Simulation summary

crystal; system; theory; remark; infrared intensity (per cell, field normal to the surface) [km/mol]
α-cristobalite SiO2(101) with 4.9 single silanols per nm²; band of the Hf-Cl stretch of Cl bonded to Hf (one mode per cell) at the reacting site before the step O-HfCl2(OH)* + H2O → O-HfCl(OH)2* + HCl (earlier: HfCl4 binds at O-H and loses Cl as HCl, then H2O replaces the grafted group's Cl with OH, releasing HCl), 1.6 nm² cell; rev-vdW-DF2; "not checked against measurements; less sure, as it couples to atoms that were held"; 37